DFT results

formula  space group  theory  result
Ag2BaLa  Pmn2_1, no. 31  r²SCAN  imaginary dielectric function ε2 (interband only) at 3 eV 7.9; imaginary dielectric function ε2 (interband only) at 5 eV 4.4
Ba3Zn4Si4  Immm  r²SCAN  imaginary dielectric function ε2 (interband only) at 0.5 eV 19; imaginary dielectric function ε2 (interband only) at 0.75 eV 16; imaginary dielectric function ε2 (interband only) at 1 eV 16; imaginary dielectric function ε2 (interband only) at 1.25 eV 11; imaginary dielectric function ε2 (interband only) at 1.5 eV 15; imaginary dielectric function ε2 (interband only) at 2 eV 18
AgHfSc2  P4/mmm, no. 123  r²SCAN  imaginary dielectric function ε2 (interband only) at 3 eV 11; imaginary dielectric function ε2 (interband only) at 5 eV 5.1
Ga2Pd3Y  P6_3/mmc, no. 194  r²SCAN  imaginary dielectric function ε2 (interband only) at 0.5 eV 109; imaginary dielectric function ε2 (interband only) at 0.75 eV 51; imaginary dielectric function ε2 (interband only) at 1 eV 23; imaginary dielectric function ε2 (interband only) at 1.25 eV 15; imaginary dielectric function ε2 (interband only) at 1.5 eV 9.2; imaginary dielectric function ε2 (interband only) at 2 eV 7.1
Mg5Rh6Sn  Cmmm, no. 65  r²SCAN  imaginary dielectric function ε2 (interband only) at 3 eV 9.4; imaginary dielectric function ε2 (interband only) at 5 eV 6.7
Ag4SnZn  P4/mmm, no. 123  r²SCAN  imaginary dielectric function ε2 (interband only) at 3 eV 4.4; imaginary dielectric function ε2 (interband only) at 5 eV 4.5
Se2V  P6_3/mmc, no. 194  r2SCAN+rVV10  imaginary dielectric function ε2 (interband only) at 3 eV 9.2; imaginary dielectric function ε2 (interband only) at 5 eV 8.3
Hg5STe4  R3m, no. 160  r2SCAN+rVV10  imaginary dielectric function ε2 (interband only) at 0.5 eV 3.7; imaginary dielectric function ε2 (interband only) at 0.75 eV 4.4; imaginary dielectric function ε2 (interband only) at 1 eV 4.7; imaginary dielectric function ε2 (interband only) at 1.25 eV 4.6; imaginary dielectric function ε2 (interband only) at 1.5 eV 5.6; imaginary dielectric function ε2 (interband only) at 2 eV 11
AsLa2Rh8  Amm2, no. 38  r²SCAN  imaginary dielectric function ε2 (interband only) at 0.5 eV 123; imaginary dielectric function ε2 (interband only) at 0.75 eV 73; imaginary dielectric function ε2 (interband only) at 1 eV 54; imaginary dielectric function ε2 (interband only) at 1.25 eV 38; imaginary dielectric function ε2 (interband only) at 1.5 eV 33; imaginary dielectric function ε2 (interband only) at 2 eV 22
LaPdSn4  Cmcm, no. 63  r²SCAN  imaginary dielectric function ε2 (interband only) at 0.5 eV 66; imaginary dielectric function ε2 (interband only) at 0.75 eV 49; imaginary dielectric function ε2 (interband only) at 1 eV 38; imaginary dielectric function ε2 (interband only) at 1.25 eV 33; imaginary dielectric function ε2 (interband only) at 1.5 eV 34; imaginary dielectric function ε2 (interband only) at 2 eV 27
CuSiTb  P6_3/mmc, no. 194  r²SCAN  imaginary dielectric function ε2 (interband only) at 3 eV 7.6; imaginary dielectric function ε2 (interband only) at 5 eV 11
AgCuNSr2  P4/mmm, no. 123  r²SCAN  imaginary dielectric function ε2 (interband only) at 3 eV 10; imaginary dielectric function ε2 (interband only) at 5 eV 2.2